Crystal & System & Functional & Remark & ⁶⁷Zn quadrupolar coupling constant C_Q [MHz] \\
\hline
amorphous InGaZnO4 & Zn atom (bonded to 3 O and 1 H; to 5 O without the defect; 1.77 Å from the defect) at an O vacancy holding one H (charge -1; as H on metal; the missing O was bonded to 1 In, 1 Ga and 2 Zn; nearest metals Zn at 1.9 Å, Zn at 2.1 Å, In at 2.7 Å, Ga at 2.7 Å and Zn at 3.1 Å) & HSE06 on r2SCAN geometries & such values missed their lab check; a learned potential made the glass; metals trap two of the electrons, and in HSE06 such forms are almost never as stable as charge +1 & -32.1 \\